Simulation summary

Calculations on SnHgSeTe in R3m with PET-OMAD-S (machine-learned potential) yield a volume of 26.4 Å³ per atom.